Computed values

At the r2SCAN+rVV10 level, Zr-alloyed polar Pca2₁ HfO2 with Zr on 25% of cation sites (zero pressure, single Hf24Zr8O64 SQS realization, uniform (no nucleation or domain walls) switching via Pbcm with through-plane O displacement past the cations) shows an average anion displacement relative to the cations of 0.691 Å and an effective charge of an anion over its travel of -2.04 e.

According to one-shot HSE06 on r2SCAN+rVV10 orbitals and geometries, a (11-20)-cut slab of B4 (wurtzite, P63mc) AlN with 10 cationic layers and vacuum on both sides (+2% equibiaxial strain, adsorbate-free) (remark: not checked against measurements; the k-mesh can miss a band edge) has an E_vac − E_CBM(bulk) averaged over both faces of 1.52 eV.

At the DFT (LDA) level, wurtzite AlN with B on 25% of the cation sites, with the dopants filling adjacent basal planes in turn (stress-free, Al36B12N48 cell, single domain) (remark: the same calculation in r2SCAN+rVV10 missed its lab check) shows a d33 piezoelectric coefficient of 5.1 pm/V, a d31 piezoelectric coefficient of -2.4 pm/V, a d15 piezoelectric coefficient of -4.0 pm/V and a thin-film piezoelectric coefficient d33,f along c, substrate-clamped of 3.66 pm/V.

According to r2SCAN on r2SCAN+rVV10 geometries, a C atom (bonded to 3 H and Pt; C-Pt 2.03 Å; one of 2 alike) of intact adsorbed Pt(MeCp)Me3 on bare Ir(111) (coverage 0.98 per nm²) (remark: a charge-transfer final state, so the main line may lie higher) has a net Bader charge of the core-ionized carbon atom, core-hole charge included of -1.05 e and a Bader electrons gained by the adsorbate upon core-hole creation (overestimates the charge transfer) of 0.89.

At the transition-state theory on rev-vdW-DF2//r2SCAN+rVV10 level, H2O adsorbed on a full inhibitor layer of butanethiol (bound by BuSH + OH* → C4H9S* + H2O; 3.3 per nm²) on OH-terminated amorphous HfO2 (6.7 OH nm⁻²) (surface cell area 1.19 nm²) (remark: r2SCAN+rVV10 missed its lab check on layers' densities and losses; one patch of a glass that a learned potential made) shows an Ea(molecular desorption, 250 °C) in the Arrhenius rate law of 0.42 eV, a log10 of the rate coefficient for molecular desorption in s⁻¹ at 150 °C of 11.1, a log10 of the rate coefficient for molecular desorption in s⁻¹ at 250 °C of 12.1, a log10 of the rate coefficient for molecular desorption in s⁻¹ at 350 °C of 12.7 and a log10 of the rate coefficient for molecular desorption in s⁻¹ at 450 °C of 13.1.

At the a mean-field microkinetic model on r2SCAN+rVV10//rev-vdW-DF2 (worse than guessing on published processes) level, thermal ALD of RuSi on Ru/Si-terminated CsCl-type RuSi(110) from RuH2(PF3)4, then SiH3CH3 (doses: 10 Pa for 2 s then 100 Pa for 10 s, with 5 s purges) (remark: this model missed its lab check; growth from the precursor alone may be false; saturation is unsure, as dense layers rebuild the surface; no growth of RuSi, with solid C favoured; that may be false, as this functional puts deposition too far uphill; the precursor alone deposits more if its residues can form a compound) shows a net areal density of Ru atoms added per cycle at 400 °C of 0.00 atoms/nm² and a net areal density of Si atoms added per cycle at 400 °C of 0.00 atoms/nm².

According to DFT-HSE06, an adatom of Al on free-standing monolayer 2H-WSe2 (remark: such values missed their lab check) has an E(+/0) - E_VBM of 1.55 eV, an E_CBM - E(+/0) of 0.52 eV, an ε(+1/0) − E_vac of -3.92 eV, an E(0/−) - E_VBM of 2.21 eV, an E_CBM - E(0/−) of -0.14 eV and an ε(0/-1) − E_vac of -3.26 eV.

At the DFT-r2SCAN level, Pb on Ga's site in wurtzite GaN (P63mc) (net spin 0 μB at charge +1 and 1 μB at charge 0) shows a ΔQ (+1/0) of 1.08 amu^½ Å and a largest atomic displacement between the +1 and 0 charge states of 0.13 Å.

At the r2SCAN + SOC + a Boltzmann size-effect model level, cubic CaCu4In (F-43m, No. 216) (Fuchs–Sondheimer p = 0, no grain-boundary scattering, averaged over orientations) (remark: not checked against measurements; its bulk resistivity comes from a calculation that missed its lab check) shows a thin-film resistivity at 295 K and 5 nm thickness of 26.8 μΩ cm, a thin-film resistivity at 295 K and 10 nm thickness of 20.7 μΩ cm, a thin-film resistivity at 295 K and 20 nm thickness of 17.5 μΩ cm and a thin-film resistivity at 295 K and 50 nm thickness of 15.6 μΩ cm.

According to harmonic transition-state theory on optB88-vdW//rev-vdW-DF2, the step in which adsorbed NH3 and adsorbed O react to give adsorbed NH2 and adsorbed OH on Co/Si-terminated CoSi(100) (remark: the same calculation in rev-vdW-DF2 missed its lab check on barriers; a lower minimum lies just before the saddle) has a lg(kf/s⁻¹) at 200 °C, site-normalised, unit coverages of 4.6, a lg(kf/s⁻¹) at 300 °C, site-normalised, unit coverages of 6.0 and a lg(kf/s⁻¹) at 400 °C, site-normalised, unit coverages of 7.1.

At the ωB97X-D3(BJ) level, gaseous P(NH2)3 (name: triaminophosphine) shows a Hirshfeld atomic charge of P of 0.18 e and a net charge of each amido ligand from Hirshfeld population analysis of -0.06 e.

According to DFT-r2SCAN, H_i in a-In-Si-O (In:Si = 5:1) (-1 charge, hydroxyl H on an O linked to In at 2.18, 2.42, 2.49 Å, next O at 1.97 Å from H) (remark: a learned potential made the glass; this method's wavenumbers just missed their lab check) has an O-H stretching mode frequency (harmonic) of 3479 cm-1, a d_O-H of 0.980 Å and a Bader charge of H of 0.59 e.